Calculated properties

HSE06 gives Sn2AuNi3 [P6/mmm, #191] (P6/mmm configuration, 33% heteroatomic pairs) (remark: doubtful: it includes the strain energy of another functional's geometry) a ΔE relative to the P6/mmm ordered structure (67% unlike pairs) of -28.08 meV per atom.